First-principles data

[r2SCAN] monoclinic CaLaHgAuO4 (P2/m, no. 10): shear modulus = 23 GPa, Young's modulus = 64 GPa
[r2SCAN] post-perovskite CaPtO3: shear modulus = 81 GPa, Young's modulus = 209 GPa
[r2SCAN] trigonal YAl3Se6 (P-31c, no. 163): shear modulus = 7 GPa, Young's modulus = 19 GPa
[r2SCAN] rhombohedral ordered MgTe0.2Se0.6S0.2 (R-3m, no. 166): shear modulus = 44 GPa, Young's modulus = 108 GPa